At the harmonic transition-state theory on RPBE//rev-vdW-DF2 level, boron-assisted abstraction MoF$_6$* + B* → MoF$_5$* + BF* on Mo(110) precovered with 23.2 B per nm² (1.12 nm² cell) (remark: the path's real top is probably higher; only an estimate, as no saddle converged) shows a base-10 logarithm of the per-site forward rate constant in s⁻¹ at 200 °C and unit coverages of 13.0, a base-10 logarithm of the per-site forward rate constant in s⁻¹ at 300 °C and unit coverages of 13.1 and a base-10 logarithm of the per-site forward rate constant in s⁻¹ at 400 °C and unit coverages of 13.1.
According to HSE06 at r2SCAN's lattice, the $\mathrm{Be_{In}}$-$\mathrm{Se_{P}}$ associate in ZB InP (charge 0, C3v symmetry, local vibrational mode: the 2nd highest of 4) (remark: may lie within the host's longitudinal optical band) has a harmonic mode frequency ω (64-site supercell, Brillouin zone sampled at one point) of 360 cm-1.
At the HSE06 on r2SCAN geometries level, a Zn atom (bonded to 3 O and 1 H; to 3 O without the defect; 1.82 Å from the defect) at interstitial H (charge -1; as H on metal; nearest metals Ga at 1.6 Å, Zn at 1.8 Å, Zn at 3.0 Å, Ga at 3.4 Å and Ga at 3.4 Å) in a-GaZnO (Ga:Zn = 2:1) (remark: such values missed their lab check; a learned potential made the glass; usually not the lowest form at this charge) shows a ⁶⁷Zn NMR quadrupolar coupling parameter C_Q of 28.0 MHz.
At the HSE06 on r2SCAN geometries level, interstitial Nb in amorphous Si$_3$N$_4$ (charge +2, Fermi level at mid-gap, mean over cells' lowest sites) (remark: not checked against measurements; a learned potential made the glass; the guest binds to a flaw of the glass in some cells) shows an E$_{sol}$ vs. isolated Nb atom of -4.84 eV.
At the optB88-vdW//rev-vdW-DF2 level, the reaction CO* → C* + O* on Ru/Si-terminated CsCl-type RuSi(110) precovered with 6.2 CO per nm² (0.97 nm² cell) (remark: not checked against measurements) shows a ΔE$_r$ (each adsorbed species calculated separately) of 0.45 eV.
According to RPBE + Boltzmann transport, CoPtO2 (R-3m) (remark: the same calculation in r2SCAN missed its lab check) has a ρ$_a$(673 K), phonon-limited of 8.10 μΩ·cm, a ρ$_c$(673 K), phonon-limited of 815 μΩ·cm and a direction-averaged phonon-limited resistivity at 673 K of 12.1 μΩ·cm.
According to r2SCAN ΔSCF on r2SCAN+rVV10 geometries, a C atom (bonded to H and 2 C; one of 4 alike) of intact adsorbed HfCp(NMe2)3 on β-Ga$_2$O$_3$ (010) surface without adsorbates (coverage 0.73 per nm²) (remark: its lab check passed, but had no case like this; the surface is metastable, as it has a lower form; partly dissociated, with a bond stretched by over 18%; a bond of the surface opens) has a C 1s binding energy (referenced to the vacuum level of the adsorbate-free surface, calibrated to one measured line) of 289.28 eV.
According to r2SCAN + T-matrix and Boltzmann transport, $\mathrm{Au_{i}}$ in wurtzite AlN (P6$_3$mc) (charge +1, no free-carrier scattering, 1e20 defects/cm³) (remark: this method missed its lab check on dopants that give free carriers; the defect's scattering is probably a little low; rough, as an atom is too loosely held to be harmonic) has an average rate of phonon scattering by defects at 2 THz from bond-stiffness changes alone of 1.0 ns⁻¹, an average rate of phonon scattering by defects at 3 THz from bond-stiffness changes alone of 9.6 ns⁻¹, an average rate of phonon scattering by defects at 4 THz from bond-stiffness changes alone of 96 ns⁻¹, an average rate of phonon scattering by defects at 6 THz from bond-stiffness changes alone of 140 ns⁻¹, an average rate of phonon scattering by defects at 8 THz from bond-stiffness changes alone of 160 ns⁻¹ and an average rate of phonon scattering by defects at 12 THz from bond-stiffness changes alone of 210 ns⁻¹.
According to r2SCAN-D4/SMD//B3LYP-D4, the aqueous cleavage of the Si-O bond of Si(OH)3-OC2H5 (a cluster model of deposited SiO2) by water (helped by H3PO4) (3 further explicit waters, etchant at 1 mol/L, associative path) (remark: this method missed its lab check; the change with temperature is unreliable) has a log10 of the Eyring rate constant per bond (s⁻¹) at 80 °C and 1 M etchant of 2.1 and a log10 of the Eyring rate constant per bond (s⁻¹) at 160 °C and 1 M etchant of 2.0.
According to optB88-vdW//rev-vdW-DF2, Ti(C$_6$H$_6$)$_2$ on Si-terminated C54 TiSi$_2$(111) with 5.5 preadsorbed I atoms per nm² (1.82 nm² cell) (remark: the same calculation in rev-vdW-DF2 missed its lab check on clean surfaces; it binds differently on the clean surface) has a change in E$_{ads}$ with respect to the pristine surface (positive = less strongly bound) of -0.26 eV.
At the optB88-vdW//rev-vdW-DF2 level, the reaction Rh(C2H4)2(acac)* + O* → Rh(CH3C(O)CHC(CH2)O)(C2H4)2* + OH* on Rh(111) precovered with 7.6 O per nm² (1.57 nm² cell, acac: acetylacetonate) (remark: the same calculation in rev-vdW-DF2 missed its lab check on clean surfaces' barriers; the layer has a lower arrangement that the search missed; the layer rearranges into a higher form than its reference, and a lower one may exist; the search may have missed a lower arrangement of the layer) shows an energy barrier measured from the isolated adsorbed reactants of 1.48 eV.
At the TASK on r2SCAN geometries level, rutile GeO$_2$ (P42/mnm) containing 1.5×10²¹ cm⁻³ substitutional W on Ge sites (4.17% site fraction) (periodic array of neutral dopants, at the undoped r2SCAN lattice, site symmetry mmm, no spin-orbit coupling) (remark: not checked against measurements; another form is close in energy, and other methods may prefer it) shows a computed mean energy of the lowest spin-majority W d level within the gap, measured from the valence-band maximum of 1.94 eV, a computed bottom of the lowest majority-spin W d level in the gap (above the valence band edge) of 1.93 eV, a computed top of the lowest majority-spin W d-derived in-gap level above the valence band maximum of 1.95 eV, an occupation of the lowest W d gap level in the majority-spin channel of 100 % and a share on W of the lowest majority-spin W d level in the gap of 78 %.
At the r2SCAN+rVV10 level, an m-Hf$_{0.5}$Zr$_{0.5}$O$_2$ (011) slab in vacuum (P21/c, 8 cation layers) (Hf and Zr in alternate planes, with 3 NH3 taken up on each face per 38 Å² cell) (remark: not checked against measurements; sensitive to the arrangement of H) shows an avg. bond length of OH bound to 1 cation (higher-E$_{vac}$ face) of 2.12 angstrom and an avg. Bader charge of 1-fold cation-coordinated OH on the slab face with higher E$_{vac}$ of -0.73 e.
At the LAK on r2SCAN geometries level, an O atom (bonded to 3 In and 1 Zn; 2.11 Å from the defect) at interstitial H (charge +1; as a hydroxyl; nearest metals Zn at 2.3 Å, Zn at 2.3 Å, In at 2.5 Å, In at 2.6 Å and In at 2.7 Å) in a-InZnO (In:Zn = 5:1) (remark: such values missed their lab check; a learned potential made the glass) shows a ¹⁷O quadrupolar coupling constant C_Q of 1.84 MHz.
At the HSE06 on r2SCAN geometries level, the 36 Ga atoms in amorphous In-Ga-Zn oxide (In:Ga:Zn = 2:3:1) (defect-free, quenched sample 6) (remark: such values missed their lab check; a learned potential made the glass) shows a mean absolute ⁷¹Ga quadrupolar coupling constant C_Q over all sites of 18.0 MHz, a mean absolute value of C_Q (eQV_zz/h) for ⁷¹Ga in the 23 GaO4 units of 19.1 MHz and a mean absolute value of C_Q (eQV_zz/h) for ⁷¹Ga in the 13 GaO5 units of 16.1 MHz.
According to DD-PBE0 on HSE06 geometries, $\mathrm{Ni_{B}}$ in BN (F$\bar{4}$3m) (charge -1, spin 1, about Cs symmetry, nucleus: B with 4 N at 1.51 to 1.59 Å, 2.59 Å from the atom with the most spin, mean of 2 alike) has a ¹¹B isotropic HFCC of -1.69 MHz, a b(¹¹B) (A∥ = a + 2b) of 1.16 MHz, a ¹¹B nuclear quadrupole coupling eQV_zz/h of -0.59 MHz and a Voronoi spin population of the atom of 0.003 electrons.
At the r2SCAN+rVV10//rev-vdW-DF2 level, the decomposition of surface-bound Ir(CH$_2$CHCH$_2$)$_3$ to surface-bound Ir(CH$_2$CHCH$_2$)$_2$(CH$_2$CCH$_2$) and H on Ir(111) with 7.4 coadsorbed O atoms per nm² (1.61 nm² cell) (remark: the same calculation in rev-vdW-DF2 missed its lab check on clean surfaces' barriers; the barrier may be far too high, as the path may not begin at the reactant's lowest pose; any barrier to entering the layer is left out) shows a transition-state energy relative to the gas-phase reactant of -0.95 eV.
According to rev-vdW-DF2, RuO$_4$* → RuO$_3$* + O* on Ru(0001) precovered with 5.9 CO/nm² (1.02 nm² cell) has a zero-point energy correction to the forward activation energy of -0.02 eV.
According to HISS, the $\mathrm{F_{O}}$-$\mathrm{V_{In}}$ associate in bixbyite In$_2$O$_3$ (on the In site with 6 O neighbours at a mean 2.19 Å, net spin 1 μB at charge +1 and 0 μB at charge 0) (remark: one charge is never the lowest (negative U); such values missed their lab check) has a structural relaxation energy of the q = +1 state from the atomic positions of the q = 0 state of 1.60 eV, a Huang–Rhys factor for lattice relaxation after the charge-state change 0 → +1, evaluated in charge state +1 of 45, an effective mode energy in charge state +1, one-dimensional +1/0 configuration coordinate of 33 meV, a structural relaxation energy of the q = 0 state from the atomic positions of the q = +1 state of 1.61 eV, a Huang–Rhys factor for lattice relaxation after the charge-state change +1 → 0, evaluated in charge state 0 of 47 and an effective mode energy in charge state 0, one-dimensional +1/0 configuration coordinate of 32 meV.
At the HSE06 level, N on O's site next to Ti on Hf's site in HfO2 (Pca21) (charge 0, spin 1/2, on the O site with 3 Hf at a mean 2.10 Å, about C1 symmetry, nucleus: Ti with 1 N at 1.94 Å and 6 O at 2.03 to 2.28 Å, part of the defect, 1.94 Å from the atom with the most spin) (remark: not checked against measurements; this charge is never the stable one; the electron may be partly the host's own; the sign means little, as η is near 1) shows an e²qQ/h of ⁴⁷Ti of 31.1 MHz and an asymmetry parameter η of 0.92.
At the r2SCAN + T-matrix and Boltzmann transport level, $\mathrm{Ru_{Si}}$ in 4H-SiC (4H polytype, hexagonal (h) Si site, charge +1, 1 unpaired electron, no free-carrier scattering, 1e20 defects/cm³, averaged over directions) (remark: this method missed its lab check on dopants that give free carriers; the defect's scattering is probably a little low; leaves out scattering by the defect's spin or reorientation; rough, as its electronic state depends on the k-points; sensitive to a small gap between the defect's levels) shows a drop in κ$_{lat}$ at room temperature of 61 % and a Δ(1/κ) at room temperature of 3.7 m K/kW.
According to rev-vdW-DF2, an ordered monolayer of the phosphonic acid C8H19O3P (R-PO(OH)2 → RPO3H* + ½ H2, R = octyl) on unmodified copper (110) (4.46 molecules per nm², 2 per cell) (remark: not checked against measurements; a thicker slab binds a little more weakly) has a SAM formation energy per molecule vs the unfunctionalized surface and gas-phase precursor (negative if exothermic) of -2.56 eV and a grafting energy per unit area from the vapour onto the ungrafted surface (negative = favourable) of -11.4 eV/nm².
At the r2SCAN+rVV10 level, monoclinic (P21/c) Hf0.5Zr0.5O2 with Ca on 6.25% of the cation sites and Ta on 12.5% of the cation sites (stress-free, one quasi-random Hf13Zr13Ta4Ca2O64 cell) shows an average Born effective charge of Ta of 6.13 e, an average Born effective charge of Hf of 5.20 e, an average Born effective charge of Zr of 5.29 e, an average Born effective charge of Ca of 2.55 e and an average Born effective charge of O of -2.59 e.
At the optB88-vdW//rev-vdW-DF2 level, the reaction Al(CH$_3$)$_2$Cl$_2$* + TiCl$_3$* → Ti(CH$_3$)Cl$_3$* + Al(CH$_3$)Cl$_2$* on the Al-terminated Al$_3$Ti(110) surface (remark: the same calculation in rev-vdW-DF2 missed its lab check; the barrier may be too low, as DFT didn't follow the whole path; only an estimate, as no saddle converged) shows an energy barrier measured from the isolated adsorbed reactants of 0.66 eV.
According to r2SCAN+rVV10 with HSE06 band edges, N on S's site in Ge4SeS3 (P-1) (an ordered alloy, on the 2i site with 3 Ge neighbours at a mean 2.44 Å) (remark: a further charge may be stable; this method missed its lab check) has a highest stable charge state of 0.00 e and a q$_{min}$ (lowest stable charge state) of -1 e.
At the PBEsol level, the In$_2$Te$_3$ analogue of monolayer α-In$_2$Se$_3$ (in a form that is polar, but stacked as AbBaC, on the polar form's lattice) (remark: not checked against measurements; the gap closes away from the polar form, so it's sensitive to the k-mesh) shows a total-energy difference E − E(polar) of 14.49 meV per 5-atom cell.
At the r2SCAN + Landauer transport level, the CsCl-type IrAl(110) / one sheet of graphene / CsCl-type IrAl(110) junction (listed from the bottom up, matched at 4:10:4 surface cells, strained by up to 1.4%, each crystal's close-packed rows turned from the last one's by 6° then 6°, taking the sheet's zigzag rows) (remark: this method missed its lab check on sharp joins of pure metals; an idealized interface) shows a specific resistance (resistance × area) of 149 fΩ m², a mean electron reflectivity of 97.8 % and a ballistic Landauer conductance per unit area of 0.006550 ×10¹⁵ S/m².
At the r2SCAN+rVV10//rev-vdW-DF2 level, CHCHCCHC on Co/Si-terminated CoSi$_2$(110) (remark: the same calculation in rev-vdW-DF2 missed its lab check) shows a formation energy relative to CH$_4$(g) and H$_2$(g) of 5.88 eV.
According to rev-vdW-DF2//r2SCAN+rVV10, the reaction Si(SiH3)4(g) + H* → Si(SiH3)3* + SiH4(g) (exchange with a surface group; the two bonds swap partners) at a surface Si atom on H-passivated Si(110) (1.25 nm² cell) (remark: not checked against measurements) has an energy change on reactant adsorption (adsorbed minus separated) of -0.41 eV and an E(separated products) − E(separated reactants) of -0.38 eV.
At the transition-state theory with Eckart tunneling on r2SCAN-D4//ωB97X-D3(BJ) level, the gas-phase ligand exchange Ti(N(CH3)2)3Cp + Si2H6 → TiH(N(CH3)2)2Cp + CH3N(CH3)SiH2SiH3 (remark: not checked against measurements) shows a log₁₀ of the second-order rate constant (cm³ molecule⁻¹ s⁻¹) in the infinite-pressure limit at 100 °C of -24.5, a log₁₀ of the second-order rate constant (cm³ molecule⁻¹ s⁻¹) in the infinite-pressure limit at 200 °C of -22.8, a log₁₀ of the second-order rate constant (cm³ molecule⁻¹ s⁻¹) in the infinite-pressure limit at 300 °C of -21.6 and a log₁₀ of the second-order rate constant (cm³ molecule⁻¹ s⁻¹) in the infinite-pressure limit at 400 °C of -20.8.
According to ωB97X-D3(BJ), IrF$_6$ + CH$_3$C(O)OH → Ir(CH$_3$C(O)O)F$_5$ + HF (protonolysis, gas phase) has a 298 K reaction entropy at 1 bar of -3.9 J/(mol K) and a ΣZPE(products) − ΣZPE(reactants) of -12.3 kJ/mol.
At the harmonic transition-state theory on optB88-vdW//rev-vdW-DF2 level, the reaction Si3H8* → SiH3SiHSiH3* + H* on Si-terminated tetragonal MoSi2(112) precovered with 6.5 Br per nm² (1.24 nm² cell) (remark: the same calculation in rev-vdW-DF2 missed its lab check on clean surfaces' barriers; the surface itself rearranges; the layer rearranges into a higher form than its reference, and a lower one may exist; the layer has a lower arrangement that the search missed) shows a log10(k$_{rev}$/s⁻¹) at 300 °C, per site at unit coverages of 2.7.